Calculated properties

At the DD-r2SCAN level, Mn on the Hf site in monoclinic HfO2 (net spin 3 μB at charge 0 and 4 μB at charge -1) (remark: such values missed their lab check) shows a Franck–Condon shift dFC in charge state 0, from the geometry of charge state -1 of 1.24 eV, an electron–phonon coupling strength (Huang–Rhys factor) in charge state 0, from the geometry of charge state -1 of 28, a ħΩ (charge 0, 0/-1 configuration coordinate) of 38 meV, a Franck–Condon shift dFC in charge state -1, from the geometry of charge state 0 of 1.41 eV, an electron–phonon coupling strength (Huang–Rhys factor) in charge state -1, from the geometry of charge state 0 of 34 and a ħΩ (charge -1, 0/-1 configuration coordinate) of 37 meV.